DFT results

* Ta4Se9S3 [Pm]: r2SCAN+D3(BJ) density 7.643 g/cm³, mean distance to the nearest neighbour 2.572 Å, lattice constant a 9.622 Å, lattice constant b 3.476 Å, lattice constant c 10.37 Å, β of the conventional cell 106.5 °